{"compound": "low-density non-crystalline InGaZnO4 (mass density 5.24 g/cm³)", "system": "O atom (bonded to 2 Ga and 1 Zn; 3.81 Å from the defect) at interstitial H (charge +1; as a hydroxyl; nearest metals Ga at 2.4 Å, Ga at 2.5 Å, Zn at 2.9 Å, Zn at 3.1 Å and Ga at 3.2 Å)", "method": "r²SCAN", "remark": "such values missed their lab check; a learned potential made the glass", "C_Q(¹⁷O) [MHz]": 5.46, "electric field gradient asymmetry parameter": 0.47}